First-principles data

With DFT (r2SCAN), we obtain for LiN [Immm] a maximum zone-center phonon frequency without the nonanalytic correction of 1538 cm^-1, a min. optical phonon freq. of 185 cm^-1 and a r.m.s. frequency √⟨ω²⟩ of the vibrational modes of 557 cm^-1.
Calculations on TaH [Cccm] with DFT (r2SCAN) yield a maximum zone-center phonon frequency without the nonanalytic correction of 1467 cm^-1, a min. optical phonon freq. of 76 cm^-1 and an in-phase vibration frequency of H and its periodic replicas of 1328 cm^-1.
Calculations on ThNCl [P4/nmm] with r2SCAN+rVV10 yield a maximum zone-center phonon frequency without the nonanalytic correction of 575 cm^-1, a phonon frequency ω of the strongest Raman-active mode with 120 < ω < 400 cm⁻¹ of 392 cm^-1, a scattering efficiency S of the strongest band at Raman shifts from 120 to 400 cm⁻¹ of 338.1 10⁻⁹ per cm and steradian, a total Raman scattering efficiency in the 120–400 cm⁻¹ range (excluding LO modes) of 646.1 10⁻⁹ per cm and steradian and an area of the most intense Raman band in the 120–400 cm⁻¹ range as a percentage of the full-spectrum area of 41 %.
Calculations on Li2CuGe [F-43m] with DFT (r2SCAN) yield a maximum zone-center phonon frequency without the nonanalytic correction of 433 cm^-1, a min. optical phonon freq. of 159 cm^-1 and a r.m.s. frequency √⟨ω²⟩ of the vibrational modes of 279 cm^-1.